{"formula": "Ti8C4NO3", "sg": "R-3m", "case": "neutral N-on-C antisite (site 2 of 2), 32-atom cell, from the pure elements", "xc": "HSE06", "remark": "doubtful: it includes the strain energy of another functional's geometry", "formation enthalpy [eV]": -1.43}
{"formula": "orthorhombic RhCo2Ni3Al6", "sg": "Amm2, No. 38", "case": "Al_Ni^0 (site 2 of 3), vs. pure elements, 24 atoms/cell", "xc": "r²SCAN+rVV10", "remark": "doubtful: the cells may be in different spin or electronic states, so their differences needn't come from the stated change", "formation enthalpy [eV]": 1.58}
{"formula": "hexagonal Hf4GaC2Se", "sg": "P-6m2, No. 187", "case": "V_Hf^0 (site 1 of 2), vs. pure elements, 32 atoms/cell", "xc": "r2SCAN", "formation enthalpy [eV]": 3.88}
{"formula": "trigonal Cd5ZnS3Se3", "sg": "P3m1, No. 156", "case": "V_Cd^0 (site 1 of 5), vs. pure elements, 36 atoms/cell", "xc": "SevenNet-0 (machine-learned potential)", "formation enthalpy [eV]": 3.15}
{"formula": "orthorhombic Co4PtNi3", "sg": "Pmma, No. 51", "case": "V_Co^0 (site 2 of 2), vs. pure elements, 32 atoms/cell", "xc": "r2SCAN", "formation enthalpy [eV]": 1.53}
{"formula": "BaPtS6", "sg": "P-1", "case": "neutral S vacancy (next to 1 S), 24-atom cell, from the pure elements", "xc": "PBEsol", "formation enthalpy [eV]": 0.19}
{"formula": "orthorhombic La4Pt3Au", "sg": "Pmm2, No. 25", "case": "Pt_La^0 (next to 7 Pt), vs. pure elements, 32 atoms/cell", "xc": "MACE-MPA-0 (machine-learned potential)", "formation enthalpy [eV]": 2.12}
{"formula": "hexagonal Zr6MnIn2", "sg": "P-62m, No. 189", "case": "V_In^0, vs. pure elements, 27 atoms/cell", "xc": "HSE06", "remark": "doubtful: it includes the strain energy of another functional's geometry", "formation enthalpy [eV]": 3.10}
{"formula": "monoclinic Ca2Au3Sn2", "sg": "C2/m, No. 12", "case": "V_Ca^0 (next to 6 Au, 2 Ca and 6 Sn), vs. pure elements, 42 atoms/cell", "xc": "PBEsol", "formation enthalpy [eV]": 3.01}
{"formula": "orthorhombic Ti4TaV3Si8", "sg": "Pmm2, No. 25", "case": "neutral vanadium-on-Ti antisite defect (site 4 of 4), vs. pure elements, 32 atoms/cell", "xc": "HSE06", "remark": "doubtful: it includes the strain energy of another functional's geometry", "formation enthalpy [eV]": 0.43}
{"formula": "Ta2CS2", "case": "V_S^0 in a sheet, vs. pure elements, 35 atoms/cell", "xc": "HSE06", "remark": "doubtful: it includes the strain energy of another functional's geometry", "formation enthalpy [eV]": 2.20}
{"formula": "Ti3Te", "sg": "Pm-3n", "case": "neutral Ti-on-Te antisite, 32-atom cell, Ti-rich", "xc": "PET-OMat-S (machine-learned potential)", "formation enthalpy [eV]": 0.06}
{"formula": "rhombohedral BaAu2In", "sg": "R-3m, No. 166", "case": "In_i^0, vs. pure elements, 32 atoms/cell", "xc": "r²SCAN+SOC", "remark": "doubtful: it includes the strain energy of another functional's geometry", "formation enthalpy [eV]": 0.57}
{"formula": "tetragonal TaRhCu2", "sg": "I-4m2, No. 119", "case": "Rh_Cu^0 (site 1 of 2), vs. pure elements, 36 atoms/cell", "xc": "r2SCAN", "formation enthalpy [eV]": -1.12}
{"formula": "tetragonal Zr8CN7", "sg": "P4/mmm, No. 123", "case": "O_i^0, vs. pure elements, 32 atoms/cell", "xc": "PBEsol", "formation enthalpy [eV]": -0.02}
{"formula": "trigonal Hf2TiV2S10", "sg": "P-3m1, No. 164", "case": "Va_S^0 (site 2 of 5), vs. pure elements, 45 atoms/cell", "xc": "r2SCAN", "remark": "doubtful: it includes the strain energy of another functional's geometry", "formation enthalpy [eV]": 1.92}
{"formula": "tetragonal Nb14WZn", "sg": "P4/mmm, No. 123", "case": "V_Nb^0 (site 2 of 5), vs. pure elements, 32 atoms/cell", "xc": "PET-MAD-S 1.6 (machine-learned potential)", "formation enthalpy [eV]": 2.30}
{"formula": "BaCuSi2O6", "sg": "I4/mmm", "case": "neutral Cu-on-Si antisite, 40-atom cell, from the pure elements", "xc": "r²SCAN+D4", "formation enthalpy [eV]": 8.99}
{"formula": "trigonal SrHfB2C2", "sg": "P-3m1, No. 164", "case": "V_Sr^0, vs. pure elements, 24 atoms/cell", "xc": "r2SCAN", "formation enthalpy [eV]": -1.71}
{"formula": "monoclinic Hf3Fe8Ga", "sg": "Cm, No. 8", "case": "V_Fe^0 (site 2 of 4), vs. pure elements, 36 atoms/cell", "xc": "SevenNet-l3i5 (machine-learned potential)", "formation enthalpy [eV]": 1.93}
{"formula": "orthorhombic CaFeOSe", "sg": "Pnma, No. 62", "case": "V_Ca^0, vs. pure elements, 32 atoms/cell", "xc": "r2SCAN", "formation enthalpy [eV]": 4.38}
{"formula": "rhombohedral FeCo3", "sg": "R-3m, No. 166", "case": "V_Co^0 (next to 12 Co), 36-atom host supercell, Fe-rich regime", "xc": "PET-OMat-S (machine-learned potential)", "formation enthalpy [eV]": 1.90}
{"formula": "MgMnVP2O8F2", "sg": "P-1", "case": "neutral F vacancy, 30-atom cell, from the pure elements", "xc": "WC", "remark": "doubtful: it includes the strain energy of another functional's geometry", "formation enthalpy [eV]": 5.05}
{"formula": "orthorhombic InGaNAs", "sg": "Pmm2, No. 25", "case": "V_As^0, vs. pure elements, 32 atoms/cell", "xc": "PBEsol", "formation enthalpy [eV]": -0.56}